Computed values

When a (10-10) slab of Ca3PdIn3Ge2 [P-62m] (12.6 Å thick film) is calculated with HSE06, the work function φ is 3.26 eV. When a neutral vacant oxygen site (Va_O) (next to 1 Bi and 1 Ta) in K4Ta3BiO12 [Im-3m] (40-atom cell, chemical potentials of the pure elements) is calculated with SevenNet-0 (machine-learned potential), the E_form is 1.09 eV. We ran HSE06 on an indium-on-magnesium substitution (In_Mg) (site 1 of 3) in Mg5ZnGa6 [Immm] (1-in-15 replacement) and found that its electronic DOS in a window of about ±0.4 eV centered on the Fermi energy is 0.316 states/eV per atom. We ran PBEsol on neutral scandium on the rhodium site (Sc_Rh) (14-fold site) in Sc2VRh5B2 [P4/mbm] (supercell size: 40 atoms) and found that its electronic DOS in a window of about ±0.4 eV centered on the Fermi energy is 0.619 states/eV per atom, its degree of spin polarisation around EF is 17.59 %, its total spin magnetic moment of the cell is 2.205 Bohr magnetons and its largest atomic spin magnetic moment is 0.703 Bohr magnetons. We ran r2SCAN on a chlorine-on-oxygen substitution (Cl_O) (site 2 of 2) in Ta2VO6 [P42/mnm] (1-in-24 replacement) (remark: not the ground state) and found that its substitutional energy is 4.40 eV. We ran r2SCAN on a neutral vacant antimony site (Va_Sb) (9-fold site) in K2NaInSb2 [Cmce] (24-atom cell, chemical potentials of the pure elements) and found that its E_form is 2.23 eV. We ran r2SCAN+rVV10 on Ba2ZnSi2O7 [C2/c] and found that its heat of formation is -3.05 eV atom⁻¹. We ran HSE06+D3(BJ) on an atomically thin sheet of Pt2Se3Te [Pm] (2-layer slab) and found that its calculated minimum direct energy gap is 0.896 eV. We ran HSE06 on a (0 1 0) slab of K5H3F2 [C2/m] (5.8 Å thick film) and found that its E_vac − E_VBM is 4.08 eV. When neutral niobium on the scandium site (Nb_Sc) in Sc2AlNbO7 [Cm] (33-atom cell, chemical potentials of the pure elements) is calculated with r2SCAN+D3(BJ)-ATM, the E_form is 4.56 eV. When ScHfP2 [I41/amd] is calculated with HISS, the electronic DOS in a window of about ±0.2 eV centered on the Fermi energy is 0.272 states/eV per atom. We ran rev-vdW-DF2 on a neutral vacant magnesium site (Va_Mg) in MgTiCu4 [F-43m] (24-atom cell, chemical potentials of the pure elements) (remark: doubtful: it includes the strain energy of another functional's geometry) and found that its E_form is 1.93 eV. When Zn substituting for Ga (site 2 of 5) in In3Ga5N4As4 [P3m1] (20% Zn) is calculated with r2SCAN, the calculated HOMO-LUMO gap is 0.000 eV. We ran r2SCAN+D3(BJ) on a bismuth-on-sulfur substitution (Bi_S) (site 2 of 6) in NbWS3Se [P3m1] (1-in-24 replacement) and found that its unit-cell edge length a is 3.290 Å, its lattice parameter c is 25.26 Å, its mean dopant-site bond length (CN = 3) is 2.856 Å and its relative change in mean atomic volume is 2.328 %. We ran HSE12 on a (1 0 0) slab of ScRhAu2 [I4/mmm] (7.8 Å thick film) (remark: doubtful: it includes the strain energy of another functional's geometry) and found that its surface energy per unit area is 1.70 J/m^2. When a gallium-on-indium substitution (Ga_In) (site 2 of 2) in Ni15In4Sn [P4/mmm] (25% Ga doping) is calculated with PBEsol, the electronic DOS in a window of about ±0.4 eV centered on the Fermi energy is 1.096 states/eV per atom, the degree of spin polarisation around EF is -21.46 %, the total spin magnetic moment of the cell is 2.707 Bohr magnetons and the largest atomic spin magnetic moment is 0.343 Bohr magnetons.